Simulation summary

Formula & Space group & Theory & Permittivity at 633 nm (ε1) & Permittivity at 633 nm (ε2) \\
\hline
TlVF2 & R-3m & r²SCAN+U+rVV10 & -5.4 & 3.6 \\
Nb$_{10}$Si$_{7}$ & P-31m & r²SCAN & -0.76 & 23 \\
ScHfB4 & Immm & r²SCAN & 10 & 9.4 \\
LaPd$_{4}$CuZn$_{2}$ & R-3m & r²SCAN & -8.2 & 15 \\
Y$_{2}$RhGeSi & C2/m & r²SCAN & 2.2 & 16 \\
ScAu$_{6}$In & C2/m & r²SCAN & -11 & 25 \\
CuAuSb$_{4}$ & P2$_{1}$/c & r²SCAN & -11 & 33 \\
V$_{4}$AuC$_{2}$As & P-6m2 & r²SCAN & 0.22 & 24 \\
CaAl$_{12}$ & I4/mmm & r²SCAN & -44 & 31 \\
Sr3Zn4Si4 & Immm & r²SCAN & 11 & 12 \\
CaScTiIr$_{2}$ & I-4m2 & r²SCAN & 4.6 & 17 \\
LaYCu2GeSi & P3m1 & r²SCAN & -3.5 & 14 \\